First-principles data

## Cu4PdMn (space group #216), magnesium on the manganese site (Mg_{Mn}), 1 in every 4 substituted
hybrid DFT (HSE06) results
electronic DOS in a window of about ±0.4 eV centered on the Fermi energy: 0.277 states/eV per atom
spin polarization near the Fermi level: -5.01 %
total magnetization of the cell: 14.17 μB
largest local magnetic moment (spin contribution): 4.550 μB